Calculated properties

the aqueous oxidation of the Ge-H bond of Ge(SiH3)3-H (a cluster model of SiGe) by H2O2, 3 further explicit waters, etchant at 1 mol/L, one-step oxidation by ωB97M-V/SMD//B3LYP-D4 (remark: this method missed its lab check; the change with temperature is unreliable; B3LYP-D4 and ωB97M-V disagree, so the saddle may be misplaced; probably too high, as this functional overestimates saddles with a long O-O bond; ωB97M-V's barriers for Ge and SiGe are far above those from measured etch rates) → activation free energy at 80 °C (largest rise from the reactants or any earlier minimum) 171.3 kJ mol⁻¹, decadic logarithm of the Eyring–Polanyi rate per bond in s⁻¹ at 80 °C with etchant at 1 mol dm⁻³ -12.5
Si–Si bond oxidation in Si(OH)3-SiH3 (Si cluster model) by aqueous HO2⁻, no further explicit waters, etchant at 1 mol/L, multistep oxidation by ωB97M-V/SMD//B3LYP-D4 (remark: this method missed its lab check; the change with temperature is unreliable; with so few waters the separated reactants lie too high, so the etchant seems too reactive) → activation free energy at 80 °C (largest rise from the reactants or any earlier minimum) 31.8 kJ mol⁻¹, decadic logarithm of the Eyring–Polanyi rate per bond in s⁻¹ at 80 °C with etchant at 1 mol dm⁻³ 8.2
HF-assisted hydrolysis of the Si–H bond of the silicon cluster model SiH(SiH3)2-H in aqueous solution, 3 further explicit waters, etchant at 1 mol/L, associative path by ωB97M-V/SMD//B3LYP-D4 (remark: this method missed its lab check; the change with temperature is unreliable) → activation free energy at 80 °C (largest rise from the reactants or any earlier minimum) 144.3 kJ mol⁻¹, decadic logarithm of the Eyring–Polanyi rate per bond in s⁻¹ at 80 °C with etchant at 1 mol dm⁻³ -8.5
Si-N bond-breaking reaction in wet etching of silicon nitride by aqueous HF plus H3O⁺ (cluster model SiF3-NHSi(OH)3), 3 further explicit waters, etchant at 1 mol/L, its parts already together, associative path by ωB97M-V/SMD//B3LYP-D4 (remark: this method missed its lab check; the change with temperature is unreliable; ωB97M-V's Si-N barriers are far below those from measured etch rates) → activation free energy at 80 °C (largest rise from the reactants or any earlier minimum) 47.2 kJ mol⁻¹, base-10 logarithm of the per-bond Eyring rate in s⁻¹ at 80 °C and a pre-associated etchant concentration of 1 mol L⁻¹ 5.9